At the r2SCAN level, tetragonal Ni2BiSr5O10 (I4/mmm, tetragonal) shows a magnetic moment per atom of 0.06 μ_B/atom.
According to r2SCAN+U, ZrWO4 (I41/amd) has a magnetic moment per atom of 0.33 μ_B/atom.